Computed values

[PBEsol] Hf2NiP [Amm2, no. 38]: resistivity ρ at 300 K = 53.3 uOhm cm
[PBEsol] CaLu2BiPo2 [P-3m1, no. 164]: resistivity ρ at 300 K = 30.6 uOhm cm
[r²SCAN] Cu (copper) [Fm-3m, no. 225]: resistivity ρ at 300 K = 1.7 uOhm cm [experimental value: resistivity = 1.72 μΩ cm (OFHC copper)]
[r²SCAN] LaRuSi3 [I4mm]: resistivity ρ at 300 K = 27.1 uOhm cm